Calculated properties

Within r2SCAN, Cs$_{2}$SeF$_{2}$Br$_{2}$Cl$_{2}$ in Fmmm, #69 (remark: doubtful: the cell and its end members may not have kept one structure) is found to have a ΔE$_{mix}$ vs. I4/mmm Cs$_{2}$SeF$_{2}$Cl$_{4}$ and I4/mmm Cs$_{2}$SeF$_{2}$Br$_{4}$ of -0.035 meV atom⁻¹.